Calculated properties

We ran r2SCAN meta-GGA on La3Ga5TaO14 in P321 (remark: has imaginary modes; may be too low, without LO-TO splitting) and found that its high-frequency edge of the phonon DOS is 729 cm⁻¹. We ran r2SCAN+rVV10 on HgAl2Te4 in I-4 and found that its high-frequency edge of the phonon DOS is 346 cm⁻¹, its maximum ωLO(Γ) is 338 cm⁻¹, its mean phonon frequency is 148 cm⁻¹, its Debye temp. (from avg. phonon frequency) is 283 K, its maximum phonon gap width Δω_max is 113 cm⁻¹ and its energy of zero-point lattice vibrations is 27.5 meV/atom. Experimentally, SrSe (Fm-3m) has a zone-centre LO phonon of 201 cm⁻¹. We ran r2SCAN+rVV10 on NaCl-type strontium selenide and found that its high-frequency edge of the phonon DOS is 206 cm⁻¹, its maximum ωLO(Γ) is 206 cm⁻¹, its mean phonon frequency is 120 cm⁻¹, its Debye temp. (from avg. phonon frequency) is 231 K, its maximum phonon gap width Δω_max is 0 cm⁻¹ and its energy of zero-point lattice vibrations is 22.4 meV/atom. When Cu2BeSnSe4 in I-4 is calculated with r2SCAN meta-GGA, the high-frequency edge of the phonon DOS is 473 cm⁻¹, the maximum ωLO(Γ) is 467 cm⁻¹, the mean phonon frequency is 180 cm⁻¹, the Debye temp. (from avg. phonon frequency) is 346 K, the maximum phonon gap width Δω_max is 183 cm⁻¹ and the energy of zero-point lattice vibrations is 33.5 meV/atom. When Ba2FeInO5 in Imma is calculated with r2SCAN+U, the high-frequency edge of the phonon DOS is 771 cm⁻¹, the maximum ωLO(Γ) is 768 cm⁻¹, the mean phonon frequency is 270 cm⁻¹, the Debye temp. (from avg. phonon frequency) is 517 K, the maximum phonon gap width Δω_max is 6 cm⁻¹ and the energy of zero-point lattice vibrations is 50.1 meV/atom. We ran r2SCAN meta-GGA on Sr6ScGa(BO3)6 in R-3 and found that its high-frequency edge of the phonon DOS is 1361 cm⁻¹, its maximum ωLO(Γ) is 1347 cm⁻¹, its mean phonon frequency is 479 cm⁻¹, its Debye temp. (from avg. phonon frequency) is 919 K, its maximum phonon gap width Δω_max is 252 cm⁻¹ and its energy of zero-point lattice vibrations is 89.1 meV/atom. We ran r2SCAN+rVV10 on InCrSe3 in Pnma and found that its high-frequency edge of the phonon DOS is 280 cm⁻¹, its maximum ωLO(Γ) is 279 cm⁻¹, its mean phonon frequency is 159 cm⁻¹, its Debye temp. (from avg. phonon frequency) is 305 K, its maximum phonon gap width Δω_max is 30 cm⁻¹ and its energy of zero-point lattice vibrations is 29.6 meV/atom. We ran r2SCAN+U on Fe3(BO3)F3 in P63/m and found that its high-frequency edge of the phonon DOS is 1327 cm⁻¹, its mean phonon frequency is 384 cm⁻¹, its Debye temp. (from avg. phonon frequency) is 736 K, its maximum phonon gap width Δω_max is 259 cm⁻¹, its energy of zero-point lattice vibrations is 71.3 meV/atom and its heat capacity per unit mass at constant volume and 298 K is 0.665 J/(g K).